DFT results

formula & space group & system & method & remark & result \\
\hline
SnGaIn10 & C2, monoclinic & +2.4% biaxial strain in the (001) plane & PBE & - & largest Ga–ligand distance in the first coordination shell 3.568 Å; lattice strain Δd/d_0 of the (001) planes -4.139 % \\
SnPb2SeTe2 & Cm, monoclinic & -2.25% biaxial strain in the (100) plane & r2SCAN & - & strain energy 5.489 meV per atom; average in-plane normal stress (+ tensile, − compressive) -1.188 GPa \\
ReV2WS8 & P-6m2, hexagonal & - & PBE+D3(BJ) & doubtful & mean density of states in a window of roughly ±0.4 eV centred on E_F 0.496 states/eV per atom; maximum local spin moment 0.497 μ_B \\
BaCaHf2O6 & P4/mmm & - & SevenNet-0 (machine-learned potential) & - & polycrystalline shear modulus in the Voigt-Reuss-Hill approximation 89.11 GPa; VRH Young's modulus 226.4 GPa; elastic stiffness coefficient c11 324.8 GPa; elastic stiffness coefficient c12 90.60 GPa; elastic stiffness coefficient c13 82.46 GPa; elastic stiffness coefficient c33 319.8 GPa \\